First-principles data

According to RPBE//rev-vdW-DF2, the SiCl$_3$OH* → SiCl$_3$* + OH* step on ruthenium/silicon-terminated CsCl-type RuSi(110) (remark: DFT didn't follow the whole path; the reactant is unbound in this method, so this means little) has an activation barrier relative to the adsorbed reactant of 0.97 eV.
According to r2SCAN+rVV10//rev-vdW-DF2, the dissociation of adsorbed SiH into adsorbed H and Si on Ir(211) (remark: the same calculation in rev-vdW-DF2 missed its lab check) has an activation barrier relative to the adsorbed reactant of 0.29 eV.
At the RPBE//rev-vdW-DF2 level, CHCHCHCCH(a) → CHCCHCHC(a) + H(a) on the Ru(10$\bar{1}$1) facet shows an activation barrier relative to the adsorbed reactant of 0.36 eV.
According to optB88-vdW//rev-vdW-DF2, the surface reaction cyclo[CH(SiCl)CHCHCHCH](ads) → Cp(ads) + SiCl(ads) on Si-terminated PtSi(011) in the b < a < c setting (remark: the same calculation in rev-vdW-DF2 missed its lab check) has an activation barrier relative to the adsorbed reactant of 0.73 eV.
According to rev-vdW-DF2, the reaction Ni(CH2CHCH2)(Cp)* → Ni(cyclo[CCHCHCHCH])(CH2CHCH2)* + H* on Si-terminated NiSi2(111) precovered with 5.2 I per nm² (surface cell area 1.15 nm²) (remark: this method missed its lab check on clean surfaces' barriers; the surface itself rearranges; DFT didn't follow the whole path) has an activation barrier relative to the adsorbed reactant of 2.10 eV and an E$_a$,app (from the gas-phase reactant) of 1.08 eV.
According to RPBE//rev-vdW-DF2, the reaction Mo(CH2CHCH2)(Cp)* → Mo(CH2CHCH2)* + (Cp)* on Mo(110) (remark: close to its periodic image, so may depend on the cell's size; DFT didn't follow the whole path) has an activation barrier relative to the adsorbed reactant of 1.38 eV.
According to optB88-vdW//rev-vdW-DF2, the elementary step Ti(HBr)(NH$_2$)* → Ti(NH$_2$)* + HBr* on TiN(100) with mixed N/Ti termination (remark: the same calculation in rev-vdW-DF2 missed its lab check; freeing the products takes more than this barrier; a reactant or product has no intact minimum) has an activation barrier relative to the adsorbed reactant of 0.49 eV.
According to rev-vdW-DF2, the reaction Mo(NH2)I* → MoI* + NH2* on Mo/N-terminated β-Mo2N(001) (remark: this method missed its lab check; the program warned about an electronic state) has an activation barrier relative to the adsorbed reactant of 1.16 eV.